Computed values

LDA run on monoclinic (P21/c) HfO2 with La on 12.5% of the cation sites and compensating vacancies on 3.12% of the O sites, with the dopants filling adjacent cation planes in turn, normal to the polar phase's b axis, stress-free, Hf28La4O62 cell finished: mean static relative permittivity at constant strain = 19.2, smallest principal component of the clamped static dielectric tensor = 16.8, intermediate principal low-frequency dielectric constant at constant strain, ionic plus electronic = 19.6, maximum principal value of the clamped static dielectric tensor (constant strain) = 21.2